According to DFT-r2SCAN, Zr6CB5 (space group P4/mmm) (lattice fixed to that of Zr6CN5) has a phonon-limited basal-plane resistivity at 300 K of 7.390 μΩ cm, a ρc (phonon-limited, 300 K) of 10.30 μΩ cm, an electron-phonon interaction constant lambda of 0.424 and an electron MFP at 300 K of 10.14 nm.

According to DFT-r2SCAN, LaScRu (space group P4/nmm) (remark: doubtful) has a phonon-limited basal-plane resistivity at 300 K of 49.23 μΩ cm, a ρc (phonon-limited, 300 K) of 65.10 μΩ cm, an electron-phonon interaction constant lambda of 0.392 and an electron MFP at 300 K of 4.198 nm.

According to DFT-r2SCAN, TiNb2N3 (space group P63/mmc) has a phonon-limited basal-plane resistivity at 300 K of 50.61 μΩ cm, a ρc (phonon-limited, 300 K) of 43.40 μΩ cm, an electron-phonon interaction constant lambda of 0.542 and an electron MFP at 300 K of 5.047 nm.

At the DFT-r2SCAN level, Zr2VSi2 (space group P4/mbm) shows a phonon-limited basal-plane resistivity at 300 K of 18.74 μΩ cm, a ρc (phonon-limited, 300 K) of 31.11 μΩ cm, an electron-phonon interaction constant lambda of 0.180 and an electron MFP at 300 K of 9.220 nm.

At the DFT-r2SCAN level, SrAg2Zn (space group R3m) shows a phonon-limited basal-plane resistivity at 300 K of 11.56 μΩ cm, a ρc (phonon-limited, 300 K) of 43.47 μΩ cm, an electron-phonon interaction constant lambda of 0.454 and an electron MFP at 300 K of 9.013 nm.

At the DFT-PBEsol level, Y2ZrZn (space group P4mm) (lattice fixed to that of Sc2ZrZn) shows a phonon-limited basal-plane resistivity at 300 K of 59.17 μΩ cm, a ρc (phonon-limited, 300 K) of 96.94 μΩ cm, an electron-phonon interaction constant lambda of 0.958 and an electron MFP at 300 K of 2.086 nm.

At the DFT-r2SCAN level, HfPtSi (space group P6_3mc) (remark: doubtful) shows a phonon-limited basal-plane resistivity at 300 K of 50.90 μΩ cm, a ρc (phonon-limited, 300 K) of 134.1 μΩ cm, an electron-phonon interaction constant lambda of 0.494 and an electron MFP at 300 K of 25.01 nm.

At the DFT-PBEsol level, CaPtSi3 (space group I4mm) shows a phonon-limited basal-plane resistivity at 300 K of 20.32 μΩ cm, a ρc (phonon-limited, 300 K) of 27.24 μΩ cm, an electron-phonon interaction constant lambda of 0.463 and an electron MFP at 300 K of 8.185 nm.